DFT results

| Formula | Symmetry | System | Functional | Remark | Work function [eV] |
|---|---|---|---|---|---|
| MgPd2As | - | (001)-oriented film, thickness t ≈ 8 Å (ordered-cell indices), Cd substitution at the outermost Mg sites | GGA-PBEsol | - | 4.73 |
| FeZn | P4/mmm | (110) surface, 5.4 Å film | r²SCAN | - | 4.40 |
| Pt2Ni(100) surface | I4/mmm | 5.4 Å thick film | HSE | doubtful | 5.09 |
| LaIrZn | Pnma | (001) surface, 12.3 Å film | GGA-PBEsol | - | 2.62 |
| ScZr2N3(10-10) surface | P-3m1 | 5.5 Å thick film | GGA-PBEsol | - | 3.92 |
| NiCu2Al2(010) surface | Cm | 3.5 Å thick film | vdW-DF3-opt2 | - | 4.45 |
| Hf3Ti2In | - | (010)-oriented film, approximately 13 Å in thickness, {110}-oriented in the parent tetragonal frame, aluminum in place of the outermost titanium | GGA-PBEsol | - | 4.02 |
| BaGa2Al4(110) surface | Cmmm | 8.6 Å thick film | HSE | - | 3.87 |
| Fe2CoPdNi2 | - | (100)-oriented film, thickness t ≈ 11 Å (ordered-cell indices), Ir substitution at the outermost Ni sites | HSE | - | 4.64 |
| CrPd3Cu3 | P63/m | (0001) surface, 11.0 Å film | r²SCAN | not the ground state | 4.87 |
| MnP-type zirconium monotelluride(110) surface | - | 10.0 Å thick film | r²SCAN | - | 3.83 |
| IrIn2 | - | (110)-oriented film, ca. 9 Å thick, outermost indium exchanged for zinc | r²SCAN | - | 4.52 |
| CoSe2 (cobalt diselenide) | - | (100)-oriented film, ca. 9 Å thick, outermost selenium exchanged for sulfur | HSE | - | 5.57 |
| RuCuGa2(110) surface | P4/mmm | 4.4 Å thick film | WC | - | 4.62 |
| MgLaPd2Al(100) surface | P4/nmm | 12.8 Å thick film | WC | - | 3.10 |
| ZrRh5Al4(101) surface | P4/mmm | 8.7 Å thick film | GGA-PBEsol | - | 3.97 |